Calculated properties

ZrAl8C7 (space group R-3m); HSE06 hybrid DFT; volume per atom: 12 A^3/atom